compound & space group & method & result \\
\hline
Cd$_3$Zn$_3$Te$_5$Se & Cm & r2SCAN+rVV10 & Cd-site bond length averaged over the 4 nearest neighbours 2.818 angstrom \\
Pt$_2$MgGa & P4/mmm & DFT (r2SCAN) & stiffness matrix element C33 213.6 GPa; stiffness matrix element C44 72.54 GPa; ν$_{VRH}$ 0.337; speed of sound (longitudinal, polycrystalline) 4.234 km/s; polycrystalline shear wave velocity 2.098 km/s; θ$_D$ from the mean sound velocity 283.4 K \\